Calculated properties

compound, system, theory, remark, "forward reaction barrier, E_a,fwd [eV]", ΔE‡_rev [eV]
clean Si(001)-(2×1) apart from the reaction site, "reaction PH* → P* + H* (decomposition of an adsorbed fragment; the group's H moves to a surface Si atom that is two bonds from its site) bridging the two atoms of one dimer (Si and Si), 2.36 nm² supercell", RPBE//r²SCAN+rVV10, r2SCAN+rVV10 missed its lab check on barriers; the path was followed in a higher electronic state, 0.89, 0.77